According to r²SCAN ΔSCF on r²SCAN+rVV10 geometries, an N atom (bonded to H and 2 C, and to Ru of the surface) of intact adsorbed HNEtMe on bare RuAl(110) surface (coverage = 1.00/nm2) (remark: not checked against measurements) has a core-level N 1s binding-energy shift (relative to N bonded to H and 2 C in gaseous HNEtMe, after adding the adsorbate-free surface's work function) of 0.14 eV, an initial-state part of the N 1s shift (relative to N bonded to H and 2 C in gaseous HNEtMe, after adding the adsorbate-free surface's work function) of 2.85 eV and a final-state (screening) part of the N 1s shift (relative to N bonded to H and 2 C in gaseous HNEtMe, after adding the adsorbate-free surface's work function) of -2.71 eV. According to r2SCAN, interstitial Rh in amorphous HfO2 (for q = +1, averaged over cells with only the lowest-energy site of each counted) (remark: this method missed its lab check; a learned potential made the glass) has a dNN of Rh of 2.02 Å. At the r²SCAN on r²SCAN+rVV10 geometries level, a free-standing (010) slab of polar orthorhombic (Pca21) HfO2 with 6 cation layers (polar c axis, coverage of 2 H2O per 26 Å² on each face) (remark: not checked against measurements) shows an E_rel w.r.t. monoclinic P21/c bulk and H2O(g) at 0 K of 11.5 meV per cation and an E(parent bulk) − E(monoclinic P21/c bulk) of 61.7 meV per cation. According to harmonic transition-state theory on optB88-vdW//rev-vdW-DF2, MoOF3* → MoOF2* + F* on Mo(110) precovered with 10.7 O/nm² (periodic surface cell of 1.12 square nanometres) (remark: the same calculation in rev-vdW-DF2 missed its lab check on clean surfaces' barriers; the layer rearranges into a higher form than its reference, and a lower one may exist; an adsorbed state may be short-lived; the layer has a lower arrangement that the search missed) has a 300 °C reverse rate constant per site at unit coverages, log10(k/s⁻¹) of 5.2. According to harmonic transition-state theory on optB88-vdW//rev-vdW-DF2, breakdown of W(C2H5)F3 already adsorbed on tungsten (110) into WF3* and C2H5* (remark: the same calculation in rev-vdW-DF2 missed its lab check on barriers) has a log10(kf/s⁻¹) at 200 °C of 7.6, a log10(kf/s⁻¹) at 300 °C of 8.6, a log10(kf/s⁻¹) at 400 °C of 9.3 and a 300 °C reverse rate constant per site at unit coverages, log10(k/s⁻¹) of 5.3. At the r²SCAN+rVV10 level, Pt/Pt(110), single adatom (remark: this method missed its lab check on metal adatoms; the slab's magnetism may be an artefact) shows an Eb of the adatom relative to the free atom (negative = bound) of -5.866 eV. At the scalar-relativistic r²SCAN level, the Ca + Pb system (two neutral atoms in free space) (lowest state found, φ defined by V(r) = (Z_1Z_2e²/4πε_0r)φ(r)) (remark: not checked against measurements) shows a Coulomb screening factor for atoms 0.3 Å apart of 0.119, a Coulomb screening factor for atoms 0.35 Å apart of 0.0933, a Coulomb screening factor for atoms 0.4 Å apart of 0.0736, a Coulomb screening factor for atoms 0.45 Å apart of 0.0587, a Coulomb screening factor for atoms 0.5 Å apart of 0.0477 and a Coulomb screening factor for atoms 0.6 Å apart of 0.0326. At the r²SCAN+rVV10 level, a free-standing (101) slab of tetragonal (P42/nmc) Hf0.5Zr0.5O2 with 6 cation layers (indexed on a 3.6 × 3.6 × 5.2 Å cell, Hf and Zr in alternate planes, bare, doped with 1 Sr for Hf and 1 O vacancy per 45 Å² cell, dopants in the outermost cation layer) (remark: this method missed its lab check; the doped film is only metastable; the doped film is only metastable with the dopants in the middle) shows a segregation energy from the film's middle (negative if favorable) of -3.317 eV per Sr.